First-principles data

crystal & symmetry & theory & specific isochoric heat capacity c$_v$ at T = 298 K [J/(g K)] \\
\hline
Rb2TiTeO6 & R3 & r²SCAN & 0.437 \\
Cu$_3$TaTe$_3$S & #160 & r2SCAN+rVV10 & 0.240 \\
MnZrS$_3$ & #11 & r²SCAN & 0.467 \\
AgCd2InS4 & Cm & r2SCAN+rVV10 & 0.321 \\
Ni(VO)$_2$(PO$_4$)$_2$ & #14 & r2SCAN+U & 0.644 \\
nickel(II) sulfate & #63 & r2SCAN+U & 0.620 \\
manganese(II) pyrophosphate & #14 & r2SCAN+U & 0.646 \\
BaSrS$_2$ & #129 & r2SCAN+rVV10 & 0.329 \\